DFT results

r2SCAN-D4//ωB97X-D3(BJ) predicts that the gas-phase dissociative electron attachment e⁻ + Ru(CO)4(NH3) → Ru(CO)4⁻ + NH3 (remark: not checked against measurements) has a thermochemical threshold energy at 0 K of -1.16 eV.

B2GP-PLYP-D3(BJ)//ωB97X-D3(BJ) predicts that the gas-phase dissociative ionization e⁻ + GeHEt3 → GeEt3 + H⁺ + 2 e⁻ (remark: not checked against measurements) has a thermochemical threshold energy at 0 K of 17.13 eV.

r2SCAN-D4//ωB97X-D3(BJ) gives the gas-phase dissociative ionization e⁻ + Ir(EtCp)(cod) → Ir(cod)⁺ + EtCp + 2 e⁻ (cod: 1,5-cyclooctadiene) (remark: not checked against measurements) a thermochemical threshold energy at 0 K of 10.60 eV.

r2SCAN-D4//ωB97X-D3(BJ) gives the gas-phase ion-pair formation e⁻ + RhMeCl → RhCl⁻ + CH3⁺ + e⁻ (remark: not checked against measurements) a thermochemical threshold energy at 0 K of 10.72 eV.

r2SCAN-D4//ωB97X-D3(BJ) predicts that the gas-phase dissociative electron attachment e⁻ + Ta(NtBu)H3 → Ta(NtBu)H2⁻ + H (remark: not checked against measurements; a ground state's spin is unsure) has a thermochemical threshold energy at 0 K of 2.49 eV.

CCSD(T)//ωB97X-D3(BJ) gives the gas-phase dissociative ionization e⁻ + BMe2(OiPr) → BMe(OiPr) + CH3⁺ + 2 e⁻ (remark: not checked against measurements) a thermochemical threshold energy at 0 K of 14.14 eV.

r2SCAN-D4//ωB97X-D3(BJ) predicts that dissociative electron ionisation of an isolated Si(O)H molecule giving neutral SiO, H⁺ and 2 outgoing electrons (remark: not checked against measurements) has a thermochemical threshold energy at 0 K of 14.80 eV.

PBE0-D3(BJ)//ωB97X-D3(BJ) gives the gas-phase electron–CoOBr collision process yielding the CoBr⁺ fragment ion, a neutral O atom and 2 free electrons (remark: not checked against measurements) a thermochemical threshold energy at 0 K of 12.54 eV.

CCSD(T)//ωB97X-D3(BJ) predicts that the gas-phase dissociative electron attachment e⁻ + SiHCl2I → SiHCl2 + I⁻ (remark: not checked against measurements) has a thermochemical threshold energy at 0 K of 0.17 eV.

ωB97M-V//ωB97X-D3(BJ) predicts that the reaction Ta(GeH3)Cl4(g) + e⁻ → TaCl4(g) + GeH3⁻(g) (remark: not checked against measurements) has a thermochemical threshold energy at 0 K of 0.06 eV.

CCSD(T)//ωB97X-D3(BJ) gives SO(g) + e⁻ → S(g) + O⁻(g) (remark: not checked against measurements) a thermochemical threshold energy at 0 K of 3.85 eV.

PBE0-D3(BJ)//ωB97X-D3(BJ) predicts that the gas-phase dissociative ionization e⁻ + AlMe(Me-amd) → Al(Me-amd)⁺ + CH3 + 2 e⁻ (Me-amd: N,N'-dimethylacetamidinato) (remark: not checked against measurements) has a thermochemical threshold energy at 0 K of 8.58 eV.

PBE0-D3(BJ)//ωB97X-D3(BJ) gives the gas-phase dissociative ionization e⁻ + SbPhCl2 → SbPhCl⁺ + Cl + 2 e⁻ (remark: not checked against measurements) a thermochemical threshold energy at 0 K of 10.73 eV.

PBE0-D3(BJ)//ωB97X-D3(BJ) predicts that the gas-phase dissociative electron attachment e⁻ + AlMe3(py) → AlMe2(py) + CH3⁻ (py: pyridine) (remark: not checked against measurements) has a thermochemical threshold energy at 0 K of 3.04 eV.

B2GP-PLYP-D3(BJ)//ωB97X-D3(BJ) predicts that the gas-phase dissociative electron attachment e⁻ + HfMe4 → HfMe3⁻ + CH3 (remark: not checked against measurements) has a thermochemical threshold energy at 0 K of 2.97 eV.

r2SCAN-D4//ωB97X-D3(BJ) gives the gas-phase dissociative ionization e⁻ + InH3(PH3) → InH2(PH3)⁺ + H + 2 e⁻ (remark: not checked against measurements) a thermochemical threshold energy at 0 K of 8.91 eV.